Simulation summary

compound & space group & system & measured & method & result \\
\hline
CaFe$_2$S$_4$ & P4/nbm & - & - & r2SCAN linear response, mean field & linear-response MFA antiferromagnetic transition temperature T_N 1808 K \\
KLi(OH)$_2$·H$_2$O & Cc & - & - & DFT-HSE06 & calculated smallest direct gap 6.23 eV \\
Sr$_3$CoFeO$_7$ & I4mm & - & - & DFT-r2SCAN & formation energy -2.3 eV atom⁻¹ \\
LiTiPd$_2$Sb$_2$ & I$\bar{4}$2d & - & - & DFT-PBE & mass density 7.06 g cm⁻³; cohesive energy 3.91 eV atom⁻¹; electronic DOS g(E$_F$) 0.67 per eV per atom \\
Gd$_5$O$_4$(SeO$_3$)$_2$Br$_3$ & C2/m & - & - & r2SCAN+rVV10 & mass density 6.60 g cm⁻³; E$_{hull}$ (compound itself excluded from the hull) 0 meV per atom; cohesive energy 5.73 eV atom⁻¹ \\
InO(OH) & P213 & - & - & r2SCAN+rVV10 & magnetization M 0.0 Bohr magnetons per atom \\
K$_2$Ge$_2$TeO$_8$ & C2/m & - & - & r2SCAN+rVV10 & modulus of elasticity in shear 43 GPa; Young's modulus (Y) 110 GPa \\
Cu$_2$Fe$_3$PdO$_8$ & R$\bar{3}$m & - & - & DFT-r2SCAN & mass density 5.86 g cm⁻³; E$_{hull}$ (compound itself excluded from the hull) 99 meV per atom; cohesive energy 4.59 eV atom⁻¹; electronic DOS g(E$_F$) 0.22 per eV per atom \\
La$_2$Y$_3$Pt$_2$In$_4$ & Pbam & - & - & DFT-r2SCAN & mass density 8.11 g cm⁻³; E$_{hull}$ (compound itself excluded from the hull) 8 meV per atom; cohesive energy 4.67 eV atom⁻¹; electronic DOS g(E$_F$) 0.51 per eV per atom \\
Na3Mn2Sb3O12 & R3 & - & - & r2SCAN+U & calculated smallest direct gap 1.77 eV \\
LiBPO$_4$F & P2$_1$ & compare: mixture & - & PBEsol against the same mixture & formation energy with respect to competing phases (PBEsol) 15 meV per atom \\
Gd(OH)$_3$·H$_2$O & Pmn2$_1$ & - & - & r2SCAN+rVV10 & mass density 4.72 g cm⁻³; E$_{hull}$ (compound itself excluded from the hull) 12 meV per atom; cohesive energy 4.52 eV atom⁻¹ \\
SO$_2$ (sulfurous anhydride) & Aea2 & - & SO2 (phase not stated): density 1.9 g/cm³ & r2SCAN+rVV10 & mass density 2.09 g cm⁻³; E$_{hull}$ (compound itself excluded from the hull) -32 meV per atom; cohesive energy 3.99 eV atom⁻¹ \\
NaCoF$_3$ & R3c & - & - & r2SCAN+U & energy of antiparallel relative to parallel spins with identical cell and atomic positions -28.7 meV per magnetic atom; change in ferromagnetic stabilization energy per 1% increase in volume 0.53 meV per magnetic atom; relative volume excess of the ferromagnetic state over the antiparallel spin state 0.18 %; ratio of magnetic moment magnitudes, parallel to antiparallel spin order 1.01 \\
Rb2HfO3 & Cmcm & - & - & r2SCAN+rVV10 & mean atomic volume 19 Å³/atom \\
RbTaF$_6$ (rubidium hexafluorotantalate(V)) & Fm$\bar{3}$m & - & - & DFT-HSE06 & calculated smallest direct gap 8.86 eV; mass density 2.96 g cm⁻³; E$_{hull}$ (compound itself excluded from the hull) -69 meV per atom \\
ZrVF6 & R-3 & - & - & r2SCAN+U & maximum magnetic moment on an individual atom 2.26 μ_B; saturation magnetization 0.00 T; energy gain of the FM state over the most stable alternative spin configuration -3 meV per magnetic atom \\
TaIrGa & P63/mmc & - & - & DFT-PBE & mean atomic volume 16 Å³/atom \\
Zr2Co4SnGe & R-3m & - & - & DFT-r2SCAN & mass density 8.69 g cm⁻³; E$_{hull}$ (compound itself excluded from the hull) 56 meV per atom; cohesive energy 5.08 eV atom⁻¹; electronic DOS g(E$_F$) 0.18 per eV per atom \\
Ga$_2$(BO$_3$)F$_3$ & P321 & - & - & DFT-r2SCAN & mean atomic volume 9 Å³/atom \\
Cs$_2$KScBr$_6$ & I4/m & - & - & r2SCAN+rVV10 & mass density 3.76 g cm⁻³; E$_{hull}$ (compound itself excluded from the hull) 10 meV per atom; cohesive energy 3.61 eV atom⁻¹ \\
AuThNTe & P4/nmm & - & - & DFT-r2SCAN & formation energy -1.2 eV atom⁻¹ \\
P (elemental phosphorus) & R$\bar{3}$m & - & P (phase not stated): density 1.83 g/cm³ (293 K) & optB86b-vdW & mass density 3.21 g cm⁻³; E$_{hull}$ (compound itself excluded from the hull) 99 meV per atom; electronic DOS g(E$_F$) 0.37 per eV per atom \\
LiNi$_2$RhO$_6$ & C2/m & - & - & DFT-r2SCAN & magnetization M 0.0 Bohr magnetons per atom \\
Ni$_2$Mn$_3$F$_{10}$ & C2/m & - & - & r2SCAN+U & mean atomic volume 12 Å³/atom \\
RbSrF$_3$ (rubidium strontium fluoride) & R$\bar{3}$ & - & - & DFT-r2SCAN & mass density 3.52 g cm⁻³; E$_{hull}$ (compound itself excluded from the hull) 72 meV per atom; cohesive energy 4.66 eV atom⁻¹ \\
CsAsTeO$_6$ & P312 & - & - & DFT-HSE06 & calculated smallest direct gap 5.08 eV \\
HfFe4Si2 & P42/mnm & no spin & - & DFT-r2SCAN & calculated band gap E$_g$ 0.0 eV \\
Na1 Nb1 Te2 & No. 194 & species: O2 & - & DFT-r2SCAN & energy liberated on incorporation of O$_2$ 7.79 eV per molecule; O$_2$ mass uptake (step 1) 1.7 % \\
KCuSeF & P4/nmm & - & - & DFT-r2SCAN & magnetization M 0.0 Bohr magnetons per atom \\
Ni$_2$Mn$_3$O$_8$ & R$\bar{3}$m & - & - & DFT-r2SCAN & magnetization M 0.7 Bohr magnetons per atom \\
BaMnBeAs$_2$ & I$\bar{4}$m2 & - & - & r2SCAN linear response & linear-response magnon bandwidth W 101 meV; θ$_{CW}$ (linear response) -751 K; spin-wave velocity (linear response) 43.3 km s⁻¹ \\